First-principles data

InGaZnO4 quenched into the amorphous state at 3 K ps⁻¹, O atom (bonded to 1 In, 2 Ga and 1 Zn; 2.88 Å from the defect) at an O vacancy holding two H (charge +2; as one H on metal and a hydroxyl; the missing O was bonded to 3 In and 1 Zn; nearest metals In at 2.1 Å, In at 2.1 Å, In at 2.6 Å, Zn at 2.7 Å and Ga at 3.2 Å) by LAK on r2SCAN geometries (remark: such values missed their lab check; a learned potential made the glass) => quadrupole coupling C_Q of ¹⁷O -1.95 MHz
amorphous phase of In-Ga-Zn-O with 2:2:1 cation stoichiometry, O atom (bonded to 1 In, 2 Ga and 1 Zn; 3.06 Å from the defect) at interstitial H (charge -1; as a hydroxyl; nearest metals Zn at 2.3 Å, Zn at 2.4 Å, Ga at 2.7 Å, Zn at 2.7 Å and Ga at 2.7 Å) by LAK on r2SCAN geometries (remark: such values missed their lab check; a learned potential made the glass; the structure isn't a minimum in HSE06; metals trap two of the electrons, and in HSE06 such forms are almost never as stable as charge +1) => quadrupole coupling C_Q of ¹⁷O 2.64 MHz
amorphous phase of In-Ga-Zn-O with 3:1:2 cation stoichiometry, O atom (bonded to 2 In and 1 Ga; 2.75 Å from the defect) at interstitial H (charge +1; as a hydroxyl; nearest metals Zn at 2.4 Å, In at 2.5 Å, Ga at 2.6 Å, Ga at 2.9 Å and In at 2.9 Å) by HSE06 on r2SCAN geometries (remark: such values missed their lab check; a learned potential made the glass; includes a lasting rearrangement of the glass) => quadrupole coupling C_Q of ¹⁷O 5.66 MHz
a-In2O3, O atom (bonded to 3 In at 2.05 to 2.15 Å), defect-free, quenched sample 2 by r2SCAN with semicore states (remark: such values missed their lab check; a learned potential made the glass) => quadrupole coupling C_Q of ¹⁷O -3.73 MHz